SrNi2Cu3 (P6/mmm); r2SCAN meta-GGA (remark: metallic, and in good metals electrons carry most of the heat); ratio of bulk to shear moduli (K/G) 2.28; longitudinal sound velocity 4.84 km/s; shear-wave speed c_s 2.55 km/s; average acoustic velocity 2.85 km/s; Debye temperature (Θ_D) 345 K; κ_ph,min 0.91 W/m-K
Ni3TeO8 (P2); r²SCAN+U; ratio of bulk to shear moduli (K/G) 2.11; longitudinal sound velocity 6.86 km/s; shear-wave speed c_s 3.70 km/s; average acoustic velocity 4.13 km/s; Debye temperature (Θ_D) 573 K; κ_ph,min 1.7 W/m-K
YMg5Ag6 (P2/m); r2SCAN meta-GGA (remark: metallic, and in good metals electrons carry most of the heat); ratio of bulk to shear moduli (K/G) 2.68; longitudinal sound velocity 4.10 km/s; shear-wave speed c_s 2.05 km/s; average acoustic velocity 2.29 km/s; Debye temperature (Θ_D) 255 K; κ_ph,min 0.64 W/m-K
Cr2NiIr (P4/mmm); r2SCAN meta-GGA (remark: metallic, and in good metals electrons carry most of the heat); ratio of bulk to shear moduli (K/G) 1.52; longitudinal sound velocity 5.62 km/s; shear-wave speed c_s 3.32 km/s; average acoustic velocity 3.68 km/s; Debye temperature (Θ_D) 471 K; κ_ph,min 1.3 W/m-K
zinc-blende CoN; r2SCAN meta-GGA (remark: metallic, and in good metals electrons carry most of the heat); ratio of bulk to shear moduli (K/G) 3.60; longitudinal sound velocity 6.56 km/s; shear-wave speed c_s 2.95 km/s; average acoustic velocity 3.33 km/s; Debye temperature (Θ_D) 466 K; κ_ph,min 1.5 W/m-K
EuAl2Ge2 (P-3m1); r2SCAN meta-GGA (remark: metallic, and in good metals electrons carry most of the heat); ratio of bulk to shear moduli (K/G) 1.45; longitudinal sound velocity 4.79 km/s; shear-wave speed c_s 2.87 km/s; average acoustic velocity 3.18 km/s; Debye temperature (Θ_D) 337 K; κ_ph,min 0.74 W/m-K
Sr3Al2As4 (C2/c); r²SCAN+rVV10; ratio of bulk to shear moduli (K/G) 1.67; longitudinal sound velocity 4.65 km/s; shear-wave speed c_s 2.68 km/s; average acoustic velocity 2.98 km/s; Debye temperature (Θ_D) 297 K; κ_ph,min 0.62 W/m-K
KFeF3 (Cmmm); r²SCAN+U; ratio of bulk to shear moduli (K/G) 3.03; longitudinal sound velocity 5.56 km/s; shear-wave speed c_s 2.66 km/s; average acoustic velocity 2.99 km/s; Debye temperature (Θ_D) 370 K; κ_ph,min 1.0 W/m-K
SrY2Ag (P4mm); r2SCAN meta-GGA (remark: metallic, and in good metals electrons carry most of the heat); ratio of bulk to shear moduli (K/G) 1.75; longitudinal sound velocity 3.61 km/s; shear-wave speed c_s 2.05 km/s; average acoustic velocity 2.28 km/s; Debye temperature (Θ_D) 213 K; κ_ph,min 0.42 W/m-K
SrNi2GeAs (I4mm); r2SCAN meta-GGA (remark: metallic, and in good metals electrons carry most of the heat); ratio of bulk to shear moduli (K/G) 1.90; longitudinal sound velocity 4.36 km/s; shear-wave speed c_s 2.42 km/s; average acoustic velocity 2.70 km/s; Debye temperature (Θ_D) 308 K; κ_ph,min 0.75 W/m-K
ScCu4Al (F-43m); r2SCAN meta-GGA (remark: metallic, and in good metals electrons carry most of the heat); ratio of bulk to shear moduli (K/G) 2.02; longitudinal sound velocity 5.82 km/s; shear-wave speed c_s 3.18 km/s; average acoustic velocity 3.54 km/s; Debye temperature (Θ_D) 442 K; κ_ph,min 1.2 W/m-K
BaCa2Pd9 (R-3m); r2SCAN meta-GGA (remark: metallic, and in good metals electrons carry most of the heat); ratio of bulk to shear moduli (K/G) 2.91; longitudinal sound velocity 4.30 km/s; shear-wave speed c_s 2.09 km/s; average acoustic velocity 2.34 km/s; Debye temperature (Θ_D) 262 K; κ_ph,min 0.66 W/m-K
ScCrRh4Ga2 (P4/mmm); r2SCAN meta-GGA (remark: metallic, and in good metals electrons carry most of the heat); ratio of bulk to shear moduli (K/G) 2.33; longitudinal sound velocity 5.65 km/s; shear-wave speed c_s 2.95 km/s; average acoustic velocity 3.31 km/s; Debye temperature (Θ_D) 406 K; κ_ph,min 1.1 W/m-K
Lu2Ti2O5Se2 (I4/mmm); r2SCAN meta-GGA; ratio of bulk to shear moduli (K/G) 1.34; longitudinal sound velocity 4.37 km/s; shear-wave speed c_s 2.67 km/s; average acoustic velocity 2.95 km/s; Debye temperature (Θ_D) 353 K; κ_ph,min 0.87 W/m-K
MnRh5Cu2 (I4/mmm); r2SCAN meta-GGA (remark: metallic, and in good metals electrons carry most of the heat); ratio of bulk to shear moduli (K/G) 2.27; longitudinal sound velocity 5.61 km/s; shear-wave speed c_s 2.95 km/s; average acoustic velocity 3.30 km/s; Debye temperature (Θ_D) 416 K; κ_ph,min 1.1 W/m-K
HfTa5C6 (C2/m); r2SCAN meta-GGA (remark: metallic, and in good metals electrons carry most of the heat); ratio of bulk to shear moduli (K/G) 1.43; longitudinal sound velocity 6.65 km/s; shear-wave speed c_s 4.00 km/s; average acoustic velocity 4.42 km/s; Debye temperature (Θ_D) 587 K; κ_ph,min 1.6 W/m-K
C11H14Ag2I3NS2 (P-1); r²SCAN+rVV10; ratio of bulk to shear moduli (K/G) 2.45; longitudinal sound velocity 2.57 km/s; shear-wave speed c_s 1.32 km/s; average acoustic velocity 1.48 km/s; Debye temperature (Θ_D) 185 K; κ_ph,min 0.51 W/m-K
YNi4Zn8 (I4/mmm); r2SCAN meta-GGA (remark: metallic, and in good metals electrons carry most of the heat); ratio of bulk to shear moduli (K/G) 2.39; longitudinal sound velocity 4.99 km/s; shear-wave speed c_s 2.58 km/s; average acoustic velocity 2.89 km/s; Debye temperature (Θ_D) 360 K; κ_ph,min 0.99 W/m-K
La3Mg4 (I4/mmm); r2SCAN meta-GGA (remark: metallic, and in good metals electrons carry most of the heat); ratio of bulk to shear moduli (K/G) 1.55; longitudinal sound velocity 3.76 km/s; shear-wave speed c_s 2.22 km/s; average acoustic velocity 2.46 km/s; Debye temperature (Θ_D) 237 K; κ_ph,min 0.48 W/m-K
Pr3Cu3Sb4 (I-43d); r2SCAN meta-GGA; ratio of bulk to shear moduli (K/G) 1.50; longitudinal sound velocity 4.33 km/s; shear-wave speed c_s 2.58 km/s; average acoustic velocity 2.85 km/s; Debye temperature (Θ_D) 296 K; κ_ph,min 0.64 W/m-K
Mg2AuIn (P4/mmm); r2SCAN meta-GGA (remark: metallic, and in good metals electrons carry most of the heat); ratio of bulk to shear moduli (K/G) 3.04; longitudinal sound velocity 3.41 km/s; shear-wave speed c_s 1.63 km/s; average acoustic velocity 1.83 km/s; Debye temperature (Θ_D) 201 K; κ_ph,min 0.50 W/m-K
Nb2WPd (Cmmm); r2SCAN meta-GGA (remark: metallic, and in good metals electrons carry most of the heat); ratio of bulk to shear moduli (K/G) 3.06; longitudinal sound velocity 5.14 km/s; shear-wave speed c_s 2.45 km/s; average acoustic velocity 2.76 km/s; Debye temperature (Θ_D) 322 K; κ_ph,min 0.86 W/m-K
ScRh2IrB (P4/mmm); r2SCAN meta-GGA (remark: metallic, and in good metals electrons carry most of the heat); ratio of bulk to shear moduli (K/G) 2.01; longitudinal sound velocity 5.89 km/s; shear-wave speed c_s 3.22 km/s; average acoustic velocity 3.59 km/s; Debye temperature (Θ_D) 446 K; κ_ph,min 1.2 W/m-K
Cu2O(AsO4) (Pc); r2SCAN meta-GGA; ratio of bulk to shear moduli (K/G) 1.90; longitudinal sound velocity 5.06 km/s; shear-wave speed c_s 2.81 km/s; average acoustic velocity 3.13 km/s; Debye temperature (Θ_D) 404 K; κ_ph,min 1.1 W/m-K
C10H6CoN6NaO8 (P-1); r²SCAN+rVV10; ratio of bulk to shear moduli (K/G) 2.12; longitudinal sound velocity 4.42 km/s; shear-wave speed c_s 2.38 km/s; average acoustic velocity 2.66 km/s; Debye temperature (Θ_D) 363 K; κ_ph,min 1.1 W/m-K
BaCa2Ge4 (Immm); r2SCAN meta-GGA (remark: metallic, and in good metals electrons carry most of the heat); ratio of bulk to shear moduli (K/G) 1.46; longitudinal sound velocity 4.38 km/s; shear-wave speed c_s 2.62 km/s; average acoustic velocity 2.90 km/s; Debye temperature (Θ_D) 290 K; κ_ph,min 0.61 W/m-K
KBrF4 (I4/mcm); r2SCAN meta-GGA; ratio of bulk to shear moduli (K/G) 2.80; longitudinal sound velocity 3.43 km/s; shear-wave speed c_s 1.69 km/s; average acoustic velocity 1.89 km/s; Debye temperature (Θ_D) 217 K; κ_ph,min 0.56 W/m-K
La3Pt4Sn4 (Immm); r2SCAN meta-GGA (remark: metallic, and in good metals electrons carry most of the heat); ratio of bulk to shear moduli (K/G) 2.72; longitudinal sound velocity 3.81 km/s; shear-wave speed c_s 1.89 km/s; average acoustic velocity 2.12 km/s; Debye temperature (Θ_D) 222 K; κ_ph,min 0.52 W/m-K
LaIrIn (P-62m); r2SCAN meta-GGA (remark: metallic, and in good metals electrons carry most of the heat); ratio of bulk to shear moduli (K/G) 3.15; longitudinal sound velocity 3.70 km/s; shear-wave speed c_s 1.75 km/s; average acoustic velocity 1.97 km/s; Debye temperature (Θ_D) 205 K; κ_ph,min 0.49 W/m-K
Y3Ga3Si2 (Cmcm); r2SCAN meta-GGA (remark: metallic, and in good metals electrons carry most of the heat); ratio of bulk to shear moduli (K/G) 1.64; longitudinal sound velocity 5.30 km/s; shear-wave speed c_s 3.07 km/s; average acoustic velocity 3.41 km/s; Debye temperature (Θ_D) 369 K; κ_ph,min 0.84 W/m-K
DyNiB4 (I4/mmm); r2SCAN meta-GGA (remark: metallic, and in good metals electrons carry most of the heat); ratio of bulk to shear moduli (K/G) 1.33; longitudinal sound velocity 7.37 km/s; shear-wave speed c_s 4.51 km/s; average acoustic velocity 4.98 km/s; Debye temperature (Θ_D) 690 K; κ_ph,min 2.0 W/m-K
La4Sb3As (Cmmm); r²SCAN+rVV10 (remark: metallic, and in good metals electrons carry most of the heat); ratio of bulk to shear moduli (K/G) 1.69; longitudinal sound velocity 4.18 km/s; shear-wave speed c_s 2.40 km/s; average acoustic velocity 2.67 km/s; Debye temperature (Θ_D) 247 K; κ_ph,min 0.48 W/m-K